Simulation summary

Nb2VC2, (001)-cut slab, with a thickness of about 11 Å, orientation given in the ordered crystal's own axes | MS-B86bl | DOS near EF (about ±0.2 eV): 0.599 states/eV per atom
Au5Ag6Cu (Immm), (001) surface, 12.0 Å film | rev-vdW-DF2 | computed bandgap: 0.00 eV
FeRh2Al3 (P4/mmm, #123), (110) face, film 6.2 angstroms in thickness | PET-OMat-S (machine-learned potential) | surface energy σ: 1.89 J m⁻²
B6C (R-3m), Ge substituting for C, 1 in 8 | mBEEF | DOS near EF (about ±0.4 eV): 0.111 states/eV per atom